Simulation summary

crystal  case  functional  remark  lowest-energy charge state throughout the 4H-SiC gap [e]
Si dangling bond (backed by three C) with added NH2 near the interface of Al2O3 on 4H-SiC(0001)  0.9 Å deep in 4H-SiC, interface 1, Si-face (0001) 4H-SiC/Al2O3  HISS  one site in one model; shallow levels aren't counted; a lower structure may be missing; the passivant also bonds to other atoms; its depth differs with its charge  0.00